At the PBEsol level, trigonal Nb4Ta3Mo2 (space group #164) (under 6 GPa) shows a volume of 17 Å³ per atom.
At the HSE06+D3(BJ) level, trigonal GeSnS2Te2 (space group #164) (remark: doubtful: it includes the strain energy of another functional's geometry) shows a formation energy from the elements of -0.2 eV/atom.
According to r2SCAN, monoclinic Ba2AgB2S6 (space group #12) has a D(E) averaged from about 0.4 eV below to about 0.4 eV above E_F of 0.134 states/eV per atom.
At the DSH level, monoclinic ZnSiPAs (space group #9) shows a calculated minimum direct band gap of 1.777 eV.